Computed values

We ran r2SCAN on r2SCAN+rVV10 geometries on an I atom (bonded to Si; accepting an H bond from N) of intact adsorbed SiH2I2 on Si(100)(2×1) with 0.5 ML NH$_{2}$ and 0.5 ML H paired on each dimer, with NH$_{2}$ confined to one side of the row (surface coverage 0.85 nm⁻²) (remark: at best metastable, as a reacted form is lower) and found that its ground-state Bader charge of I is -0.60 e, its atoms-in-molecules (AIM) charge on I with the core vacancy present and its charge counted is 0.09 e and its adsorbate Bader electron gain in the core-hole state (overstates charge transfer) is 0.14.
We ran DD-PBE0 on HSE06 geometries on Al substituting for Hf paired with Ti substituting for Hf in monoclinic hafnium dioxide (charge 0, spin 1/2, about C1 symmetry, nucleus: Ti with 7 O at 1.89 to 2.31 Å, part of the defect, 2.24 Å from the atom with the most spin) (remark: a lower, rearranged state exists) and found that its N↑ − N↓ in the atom's Voronoi cell is -0.021 electrons.
When the reaction Sb(CH3)3(g) → Sb(CH3)2* + CH3* (dissociative adsorption; Sb(CH3)2 goes to the P atom and CH3 to the Ga atom) at two bonded surface atoms (bare Ga and bare P) on pristine GaP(110) (A$_{cell}$ = 1.25 nm²) is calculated with HSE06-D3(BJ)//r2SCAN+rVV10 (remark: r2SCAN+rVV10 missed its lab check on barriers; a higher saddle may lie on the way), the E(TS) − E(adsorbed reactants) is 1.87 eV, the E(TS) − E(separated reactants) is 0.39 eV and the backward energy barrier is 2.21 eV.
When Ga replacing Si near the interface of Si$_{3}$N$_{4}$ on the polar GaN surfaces (5.6 Å inside the a-Si$_{3}$N$_{4}$ layer, measured from interface 1 with the Ga-face (0001) of GaN, site bonded to 4 N atoms) is calculated with r²SCAN (remark: one site in one model; a metastable level in HSE06; the same calculation in HSE06 missed its lab check), the 0/-1 trap level above the GaN valence band edge is 1.02 eV.
We ran harmonic transition-state theory on RPBE//rev-vdW-DF2 on the reaction CoH* + H* → Co* + H2* on Co(0001) (remark: the saddle is only one stage's, and another may be higher; DFT didn't follow the whole path) and found that its log10 of the forward rate coefficient in s⁻¹ per surface site at 300 °C, for unit coverages of the reactants is 6.2, its log10 of the forward rate coefficient in s⁻¹ per surface site at 400 °C, for unit coverages of the reactants is 7.4 and its 300 °C reverse rate constant per site at unit coverages, log10(k/s⁻¹) is 9.8.
We ran r²SCAN on an O atom (bonded to 3 In and 1 Zn at 1.88 to 2.36 Å) in indium zinc oxide (amorphous, 1 In per 3 Zn) (pristine, quenched model 6) (remark: such values missed their lab check; a learned potential made the glass) and found that its NQCC C_Q for ¹⁷O is 3.03 MHz and its asymmetry η$_{Q}$ of the quadrupole coupling tensor is 0.78.
We ran HISS on a Ga dangling bond (backed by three N) near the interface of SiO2 on the polar faces of GaN (0.7 Å into the GaN from interface 1, the Ga face, (0001), of GaN against SiO2, total charge 0, reaction: among the atoms of Ga-H + HF, a step that breaks Ga-H and F-H and forms Ga-F, Ga-H and H-H) (remark: one path at one site in one model; a more direct path may be much lower; an end point may not be fully relaxed; the path dips below its end; not checked against measurements) and found that its barrier height for the reverse reaction is 0.05 eV.
When the reaction AlH(CH3)2* → AlH(CH3)* + CH3* on Al-terminated θ-CuAl2(001) precovered with 3.8 (Cp) per nm² (1.83 nm² cell) is calculated with r2SCAN+rVV10//rev-vdW-DF2 (remark: the same calculation in rev-vdW-DF2 missed its lab check on clean surfaces' barriers; the surface itself rearranges; an adsorbed state may be short-lived; the barrier may be far too high, as the path may not begin at the reactant's lowest pose; the saddle has no imaginary mode on a rigid slab; the layer rearranges into a higher form than its reference, and a lower one may exist; the search may have missed a lower arrangement of the layer), the activation barrier relative to the adsorbed reactant is 1.30 eV and the activation energy of the reverse reaction from the separately adsorbed products is 0.62 eV.
We ran r²SCAN on Mg substituting for Ga paired with Si substituting for Ga in ZB gallium(III) arsenide (charge 0, Cs symmetry, local vibrational mode: the 2nd highest of 6) and found that its ²⁸Si→³⁰Si isotope shift of the harmonic frequency for the defect's Si atom is -10.1 cm-1.
We ran PBEsol on HSE06 geometries on vanadium substituting for Si in 3C-silicon carbide (3C polytype, charge 0, spin 1/2, about D2d symmetry, nucleus: Si with 4 C at 1.88 to 1.89 Å, 3.09 Å from the atom with the most spin, mean of 4 alike) (remark: not a gapped ground state in this method) and found that its N↑ − N↓ in the atom's Voronoi cell is 0.002 electrons.
When (CH$_{3}$)$_{3}$CNH$_{2}$(ads) → CH$_{3}$C(CH$_{2}$)(CH$_{3}$)NH$_{2}$(ads) + H(ads) on acetylacetonate-covered Ir(111) (3.1 ligands/nm²) (1.61 nm² cell, acac: acetylacetonate) is calculated with r2SCAN+rVV10//rev-vdW-DF2 (remark: the same calculation in rev-vdW-DF2 missed its lab check on clean surfaces' barriers; the layer rearranges into a higher form than its reference, and a lower one may exist; the layer has a lower arrangement that the search missed; the search may have missed a lower arrangement of the layer), the activation barrier relative to the adsorbed reactant is 0.56 eV.
We ran r²SCAN on an O atom (bonded to 4 In at 2.12 to 2.31 Å) in amorphous In-Ga-Zn oxide (In:Ga:Zn = 10:1:1) (defect-free, quenched sample 5) (remark: such values missed their lab check; a learned potential made the glass) and found that its NQCC C_Q for ¹⁷O is 2.42 MHz and its asymmetry η$_{Q}$ of the quadrupole coupling tensor is 0.55.
We ran HSE06 on Al on Ge's site next to N on Ge's site in diamond-cubic Ge (space group Fd-3m) (at the measured lattice, charge -1, spin 1/2, about Cs symmetry) (remark: this charge is never the stable one) and found that its integrated spin density summed over all Al sites is 0.01 electrons, its integrated spin density summed over all Ge sites is 0.85 electrons and its integrated spin density summed over all N sites is 0.14 electrons.
We ran rev-vdW-DF2 on CHCCHCC on Al/Ir-terminated IrAl(110) with 15.6 preadsorbed Al atoms/nm² (slab cell with a surface area of 1.02 nm²) (remark: this method missed its lab check on clean surfaces; the surface itself rearranges) and found that its ΔE$_{form}$ (ref. CH$_{4}$(g) and H$_{2}$(g)) is 7.31 eV and its adsorption energy difference from the bare surface (positive if weaker) is 0.28 eV.
We ran PBEsol on the band of the O-H stretch of hydrogen-bonded OH bonded to Si (one mode per cell) at the reacting site before the step O-MoOCl3* + H → O-MoOCl2* + HCl (earlier: MoOCl4 binds at O-H and loses Cl as HCl) on SiO$_{2}$(101) (α-cristobalite, 4.9 single silanols/nm²) (1.6 nm² per periodic cell) (remark: not checked against measurements; rough, from few k-points) and found that its sum of the two in-plane components of the infrared intensity per cell is 1000 km/mol.
When the surface reaction CH$_{3}$CCH$_{2}$N(CH$_{3}$)CH$_{3}$_ads → N(CH$_{3}$)$_{2}$_ads + CH$_{3}$CCH$_{2}$_ads on NiAl(100), Al termination is calculated with rev-vdW-DF2, the length of the breaking C-N bond in the transition state is 2.50 Å, the magnitude of the TS imaginary frequency with the slab atoms held fixed is 159 cm-1, the Bader charge on the adsorbate in the transition state (net) is -1.73 e and the ΔE$_{ZPE}$‡ for the forward reaction is -0.16 eV.
When polar orthorhombic (Pca21) HfO2 with Mg on 3.12% of the cation sites, compensating vacancies on 1.56% of the O sites and uncompensated vacancies on 1.56% of the O sites (stress-free, one quasi-random Hf31MgO62 cell, single domain, axis 1 the long one and 3 along the polarization as counted from fluorite) is calculated with r2SCAN+rVV10 (remark: not checked against measurements), the elastic stiffness C$_{11}$ is 388 GPa, the elastic stiffness C$_{22}$ is 396 GPa, the elastic stiffness C$_{33}$ is 394 GPa, the elastic stiffness C$_{23}$ is 131 GPa, the elastic stiffness C$_{13}$ is 117 GPa and the elastic stiffness C$_{12}$ is 151 GPa.
We ran HSE06 on r2SCAN+rVV10 geometries on the polar Pca2₁ phase of ZrO$_{2}$ with 6.25 cat.% Ce (epitaxially strained to the (001) plane of the polar phase at +3% biaxial strain, in its own lowest-energy orientation, single Zr$_{30}$Ce$_{2}$O$_{64}$ SQS) (remark: not checked against measurements) and found that its E$_{HOMO}$ − E$_{HOMO}$(polar Pca2_1 film), anion-aligned is -0.01 eV and its ΔE$_{C}$ relative to the polar Pca21 film (aligned at the anions) is 0.06 eV.
When NH$_{3}$-mediated hydrolytic cleavage of the silicon–hydrogen bond of Si(SiH$_{3}$)$_{2}$(OH)-H (a molecular model of silicon) in water (3 additional explicit H₂O, etchant at 1 mol L⁻¹, associative reaction path) is calculated with DLPNO-CCSD(T)/CBS//B3LYP-D4 plus ωB97M-V/SMD solvation (remark: this method missed its lab check; in ωB97M-V/SMD it lies below a neighboring minimum, so is no barrier from that side), the G(TS3, H transfer) − G(isolated reactants) at 25 °C is 74.4 kJ mol⁻¹.
We ran HSE06 on Ca on Zr's site next to Ta on Zr's site in monoclinic ZrO2 (space group P21/c) (charge 0, spin 1/2, about C1 symmetry, nucleus: O with 3 Zr at 2.06 to 2.23 Å, 2.61 Å from the atom with the most spin) (remark: this charge is never the stable one) and found that its p-projected spin magnetization within the atom's PAW sphere is 0.064 electrons.
When V_O with 2 N substituting for 2 adjacent O, near the amorphous SiO$_{2}$/amorphous InGaZnO$_{4}$ interface (a-InGaZnO$_{4}$ side of interface 1, d = 3.3 Å) is calculated with TASK (remark: one site in one model; a metastable level in HSE06; the glass itself may hold the carrier; includes a wider rearrangement of the stack; the same calculation in HSE06 missed its lab check), the ε(+3/+2) − E$_{VBM}$, a-InGaZnO$_{4}$ is 2.21 eV and the ε(+2/+1) − E$_{VBM}$, a-InGaZnO$_{4}$ is 0.54 eV.
We ran LAK on r2SCAN geometries on a Zn atom (bonded to 4 O; to 5 O without the defect; 3.35 Å from the defect) at interstitial H (charge -1; as a hydroxyl; nearest metals Zn at 2.5 Å, Zn at 2.7 Å, In at 2.8 Å, Zn at 2.8 Å and In at 3.1 Å) in indium zinc oxide (amorphous, 1 In per 2 Zn) (remark: such values missed their lab check; a learned potential made the glass; it may ionize in a larger cell; metals trap two of the electrons, and in HSE06 such forms are almost never as stable as charge +1; includes a lasting rearrangement of the glass) and found that its ⁶⁷Zn C_Q is 25.3 MHz.
We ran rev-vdW-DF2 on the band of the Hf-O stretch of O bonded to Al and Hf (mixed with the antisymmetric Al-O stretch of O bonded to three Al and Hf; Al-O stretch of O bonded to three Al and Hf; one mode per cell) at the reacting site after the step HfCl3* → HfCl2* + Cl* (earlier: HfCl4 dissociates at its bond to Cl) on clean α-Al$_{2}$O$_{3}$(0001) surface (1.4 nm² per periodic cell) (remark: such values missed their lab check in r2SCAN+rVV10; other bonds also changed, which the equation doesn't show; the product may have lower forms; less sure, as it couples to atoms that were held) and found that its harm. freq. is 656 cm-1.
We ran HSE06 (relaxed in HSE06) on H at an interstitial site in amorphous InGaZnO$_{4}$ formed by cooling at 3 K/ps (168-atom supercell, sample 2, E$_{F}$ at the CBM, referenced to ½H$_{2}$) (remark: a learned potential made the glass; the activation energy is too high, to judge by measurements) and found that its formation plus migration energy for long-range diffusion, from the lowest-energy site, charge state +1 is 0.39 eV.